Computed values

TiCr2Sn6 in C222 / DFT (PBE) (remark: doubtful) / computed band gap: 0.00 eV
orthorhombic magnesium silicon nitride in Pna2_1, +3% biaxial strain in the (010) plane / DFT (PBEsol) / computed band gap: 3.72 eV [lab value: unstrained MgSiN2 (Pna21): band gap 5.6 eV (X-ray emission and absorption)]
PbHgZn6S8 in P3m1 / DFT (PBEsol) / computed band gap: 0.00 eV
WSn2S6 in P-3m1 / LDA (VWN) / computed band gap: 0.00 eV